First-principles data

1. tetragonal CaTiO$_{3}$ perovskite: r2SCANh magnetic moment 0.00 μB/atom
2. CoTeO2F2 (I41md): DFT-r2SCAN magnetic moment 0.00 μB/atom